MoSb4O12 [I4/mmm] / r2SCAN+U / m* of holes parallel to the (001) plane: 6.5 m0 / m_h* (∥ c): 2.6 m0
lithium formate monohydrate (CH3LiO3) / r2SCAN+rVV10 / m_h* (∥ c): 6.8 m0 / hole eff. mass (a direction): 14 m0 / hole mass along the b-axis: 20 m0
Cs2CuC2O6 [Fdd2] / r2SCAN / hole eff. mass (a direction): 5.2 m0 / hole mass along the b-axis: 5.3 m0 / m_h* (∥ c): 19 m0
Li4MgGe2S7 [Cc] / r2SCAN / hole mass along an axis tilted 4° from [101]: 0.70 m0 / m* of holes at 25° from the c-axis: 4.9 m0 / hole mass along the b-axis: 6.6 m0
WPaCsO6 [Imma] / r2SCAN / hole mass along the b-axis: 2.4 m0 / hole eff. mass (a direction): 5.2 m0 / m_h* (∥ c): 6.5 m0
LaTlLi2O4 [I-42m] / r2SCAN / m* of holes parallel to the (001) plane: 3.2 m0 / m_h* (∥ c): 3.0 m0
C11H13N2O5PZn [P21] / r2SCAN+rVV10 / hole mass along the b-axis: 2.0 m0 / hole eff. mass (a direction): 47 m0
Cr2Na2AsS6 [C2/m] / r2SCAN / hole mass along the b-axis: 0.68 m0 / effective hole mass along a direction 2° from the a axis: 1.0 m0 / hole eff. mass (2° from ab-plane normal): 20 m0
Bi2S3 [R-3m] / r2SCAN+rVV10 / m* of holes parallel to the (001) plane: 0.62 m0 / m_h* (∥ c): 1.4 m0
Nb4SrO11 [P6_322] / r2SCAN / m* of holes parallel to the (001) plane: 2.6 m0 / m_h* (∥ c): 9.6 m0
NiS2O8 [C2/m] / r2SCAN+U+rVV10 / m* of holes at 2° from the c-axis: 3.9 m0 / hole effective mass at 2° from the normal to the bc plane: 16 m0 / hole mass along the b-axis: 27 m0
C24H12B2N4S4 [P-1] / r2SCAN+rVV10 / m_h* along [1−10]: 0.83 m0 / hole mass along an axis tilted 12° from [110]: 24 m0
C18H15NO5 [Cc] / r2SCAN+rVV10 / m_h* (∥ c): 26 m0
Ga4SiSe7 [Pc] / r2SCAN+rVV10 / hole mass along the b-axis: 1.4 m0 / m* of holes at 18° from the c-axis: 1.6 m0 / hole effective mass at 18° from the normal to the bc plane: 11 m0
Ti3La2O9 [P6_3/m] / r2SCAN / m* of holes parallel to the (001) plane: 5.0 m0 / m_h* (∥ c): 2.7 m0
Rb2PtTe2 [Immm] / r2SCAN+rVV10 / hole eff. mass (a direction): 0.57 m0 / hole mass along the b-axis: 1.8 m0 / m_h* (∥ c): 18 m0
La3YTe6 [P21/c] / r2SCAN+rVV10 / hole eff. mass (13° from ab-plane normal): 0.23 m0 / effective hole mass along a direction 13° from the a axis: 0.97 m0 / hole mass along the b-axis: 1.4 m0
C10H13CuN3O6 [P-1] / r2SCAN+rVV10 / hole effective mass at 14° from the normal to the bc plane: 23 m0
Fe2VP3O12 [C2/c] / r2SCAN+U / hole effective mass perpendicular to the ab plane: 20 m0 / hole mass along the b-axis: 41 m0
Rb3InSi5O14H2 [Cc] / r2SCAN / hole eff. mass (6° from ab-plane normal): 11 m0 / effective hole mass along a direction 6° from the a axis: 33 m0 / hole mass along the b-axis: 37 m0
CaH3SBr3 [Cm] / r2SCAN+rVV10 / hole mass along the b-axis: 4.9 m0 / effective hole mass along a direction 2° from the a axis: 5.2 m0 / hole eff. mass (2° from ab-plane normal): 9.8 m0
LaBiS3 [P21/m] / r2SCAN+rVV10 / hole mass along the b-axis: 2.4 m0 / effective hole mass along a direction 4° from the a axis: 3.3 m0 / hole eff. mass (4° from ab-plane normal): 16 m0
InK3I4 [Cmmm] / r2SCAN+rVV10 / hole eff. mass (a direction): 1.8 m0 / m_h* (∥ c): 4.2 m0 / hole mass along the b-axis: 4.4 m0
ordered MgI0.5Cl1.5 [P-3m1] / r2SCAN+rVV10 / m* of holes parallel to the (001) plane: 1.6 m0 / m_h* (∥ c): 25 m0